Ac2CoPuO8 [P-1] by HSE06 -> largest unsigned sphere-projected magnetic moment among cobalt sites 1.72 μB, largest unsigned sphere-projected magnetic moment among plutonium sites 1.12 μB
triclinic strontium bismuth chromium oxide SrBiCr2O6 [P1] by HSE06 -> largest unsigned sphere-projected magnetic moment among chromium sites 2.38 μB
triclinic lithium titanium vanadium oxide Li3TiV2O6 [P-1] by HSE06 -> largest unsigned sphere-projected magnetic moment among vanadium sites 1.75 μB
triclinic C8H14Cl4CuN4S2 [P-1] by HSE06 -> largest unsigned sphere-projected magnetic moment among copper sites 0.67 μB
triclinic lanthanum copper oxide La8Cu3O16 [P1] by HSE06 -> largest unsigned sphere-projected magnetic moment among copper sites 0.60 μB, largest unsigned sphere-projected magnetic moment among oxygen sites 0.10 μB
orthorhombic zinc manganese oxide ZnMnO3 [Pnma] by HSE06 -> largest unsigned sphere-projected magnetic moment among manganese sites 2.60 μB
4H-NbSe2 [P-6m2] by HSE06 -> largest unsigned sphere-projected magnetic moment among niobium sites 0.58 μB
Cs2MnF5 [P4/mmm] by HSE06 -> largest unsigned sphere-projected magnetic moment among manganese sites 3.29 μB